Na adatom on free-standing graphene with a divacancy having 4 edge C atoms substituted by O (activated state for permeation through the membrane) was studied in r2SCAN+rVV10 (remark: the spin state depends on the k-mesh), where its Hirshfeld moment of Na equals 0.00 μB and its net spin moment equals 0 μB.